1. monoclinic VTeO4F (P21): r²SCAN+rVV10 shear modulus 24 GPa, Young's modulus 57 GPa
2. Ga7SiCN7 (R3m): r²SCAN shear modulus 115 GPa, Young's modulus 288 GPa
3. HfZnGaAl (Pmmm): r²SCAN shear modulus 81 GPa, Young's modulus 198 GPa
4. rhombohedral gold titanium nitride Au2Ti5N4 (R-3m): r²SCAN shear modulus 91 GPa, Young's modulus 239 GPa
5. tetragonal CuInPb2 intermetallic (I4/mcm): r²SCAN shear modulus 13 GPa, Young's modulus 36 GPa
6. tetragonal Ba2NdAg2 intermetallic (P4/mbm): PBEsol shear modulus 12 GPa, Young's modulus 33 GPa
7. rhombohedral zirconium titanium nitride Zr3TiN4 (R-3m): r²SCAN shear modulus 164 GPa, Young's modulus 408 GPa
8. tetragonal terbium iridium phosphide TbIrP (I41md): r²SCAN shear modulus 51 GPa, Young's modulus 138 GPa